Calculated properties

Compound	System	Method	Remark	Result
clean bixbyite In2O3(111)	reaction In* + 3 HCl(g) + 2 NMe3(g) → In vacancy holding 3 H + InCl3(NMe3)2(g) at a top In atom (originally bonded to 5 O), 1.78 nm² cell	HSE06-D3(BJ)//r2SCAN+rVV10	not checked against measurements	ΔE_rxn per atom removed (overall reaction) -3.99 eV
amorphous Si3N4 surface with 4.3 F atoms and 4.3 NH groups per nm²	inhibitor layer of (dimethylamino)trimethylsilane (bound by SiMe3(NMe2) → SiC3H9* + C2H6N*, opening a bond of the surface), 1.16 nm² cell	ωB97M-V//r2SCAN+rVV10	r2SCAN+rVV10 missed its lab check on layers' densities and losses; another form might fill its gaps; one patch of a glass that a learned potential made; the slab has a lower form; this layer may not form	saturation coverage θ_sat (filled until no sites remain or further molecules gain over 0.6 eV less than the first) 0.9 molecules per nm²
step in which adsorbed NH2 and adsorbed O react to give adsorbed NH and adsorbed OH on W(110)	-	RPBE//rev-vdW-DF2	not checked against measurements	energy of reaction with all species adsorbed separately 0.40 eV
polar orthorhombic (Pca21) ZrO2 with Ti on 6.25% of the cation sites	(001) film at -2% biaxial strain, one quasi-random Zr30Ti2O64 cell	DFT-PBEsol	not checked against measurements	a lattice parameter 5.144 Å; unit-cell edge b 4.929 Å; lattice parameter c 5.122 Å